r2SCAN gives tetragonal NaLaFeN2 (I4mm, tetragonal) a ΔHf of -0.53 eV atom⁻¹.
PBE gives cubic HfOs2 (Fd-3m, cubic) a ρ_calc of 18.39 g/cm^3, an energy relative to competing phases of 123 meV atom⁻¹, a cohesive energy (E_coh) of 8.06 eV atom⁻¹ and a D(EF) of 1.01 per eV per atom.
HSE06 predicts that monoclinic Ba2SiO3(CO3) (P2_1, monoclinic) has a computed band gap of 6.67 eV.
r2SCANh gives ScWCl6 (Fm-3m) a maximum local moment m_max of 1.75 μB, a saturation magnetization of 0.00 T and an energy by which FM order is favored over the best competing order of -39 meV per magnetic atom.